DFT results

According to DFT (r2SCAN), a Cu interstitial defect adjacent to Zr at the Hf position (Cu_{i}–Zr_{Hf}) in monoclinic hafnium oxide (space group P2_1/c) (charge state +3) has a Bader charge on a single O atom at 0.9 Å from the defect centre of -1.17 e, a Bader charge on a single O atom at 2.1 Å from the defect centre of -1.35 e, a Bader charge on a single O atom at 2.2 Å from the defect centre of -1.16 e, a Bader charge on a single O atom at 2.3 Å from the defect centre of -1.29 e, a Bader charge on a single Hf atom at 2.4 Å from the defect centre of 2.61 e and a Bader charge on a single O atom at 2.4 Å from the defect centre of -1.36 e.

According to DFT (r2SCAN), an O vacancy adjacent to Ta at the Zr position (V_{O}–Ta_{Zr}) in monoclinic zirconia (space group P2_1/c) (charge +1, on the O site with 4 Zr at 2.15 to 2.27 Å, atom: O with 1 Ta at 1.94 Å and 2 Zr at 2.15 to 2.18 Å, 1.9 Å from the defect) (remark: the vacancy's electrons may be shared out unevenly) has a ground-state partial charge on oxygen from Bader analysis of -1.27 e and a change in O Bader charge relative to the perfect crystal of 0.03 e.

According to r2SCAN on r2SCAN+rVV10 geometries, a surface O atom (bonded to H and Si, and to Co of the adsorbate; level with the adsorbate-free surface's top heavy atom) beside the adsorbed product of the step O-Co(C5H5)* + HCOOH → O-Co(O2CH)* + CpH (earlier: CoCp2 binds at O-H and loses Cp as CpH) on hydroxylated α-cristobalite SiO2(101) (single silanols, 4.9 OH/nm²) (adsorbed at an areal density of 0.61/nm²) (remark: the product may have lower forms) has an initial-state Bader charge of O (no core hole) of -1.45 e and a Q_Bader of O (final state, incl. core-hole charge) of -0.89 e.